Compound & Symmetry & Method & Result \\
\hline
Tl$_2$MnBr$_3$Cl & Immm, orthorhombic & r2SCAN+U+rVV10 & band centre from the valence band top (filled shells, Br 4p) -1.61 eV; electrons per atom (filled shells, Cl 3p) 5.6; band centre from the valence band top (filled shells, Cl 3p) -2.58 eV \\
Cs$_2$InSn$_2$Br$_7$ & I4/mmm, tetragonal & r2SCAN+rVV10 & band centre from the valence band top (filled shells, Sn 5s) -6.03 eV; electrons per atom (filled shells, Sn 5p) 1.6; electrons per atom (filled shells, Br 4p) 5.5; band centre from the valence band top (filled shells, Br 4p) -3.42 eV \\
Rb$_2$NaNp$_3$S$_8$ & Pc, monoclinic & r2SCAN+rVV10 & band centre from the valence band top (filled shells, S 3p) -1.97 eV \\
K$_2$TlInSe$_4$ & I$\bar{4}$, tetragonal & r2SCAN+rVV10 & band centre from the valence band top (filled shells, In 5s) -5.89 eV; electrons per atom (filled shells, In 5p) 1.6; electrons per atom (filled shells, Se 4p) 4.7; band centre from the valence band top (filled shells, Se 4p) -1.68 eV \\
Sr$_2$AuPaS$_5$ & Cmc2$_1$, orthorhombic & r2SCAN+rVV10 & band centre from the valence band top (filled shells, S 3p) -3.11 eV \\
C$_{10}$H$_{13}$Cl$_3$S$_2$Se & P$\bar{1}$, triclinic & r2SCAN+rVV10 & band centre from the valence band top (filled shells, Cl 3p) -2.68 eV \\
Ga$_2$TeS$_2$ & I4$_1$md, tetragonal & r2SCAN+rVV10 & band centre from the valence band top (filled shells, Te 5p) -1.41 eV; electrons per atom (filled shells, S 3p) 4.5; band centre from the valence band top (filled shells, S 3p) -3.03 eV \\
GaCr$_3$Se$_5$ & C2/m, monoclinic & r²SCAN & band centre from the valence band top (filled shells, Se 4p) -3.28 eV \\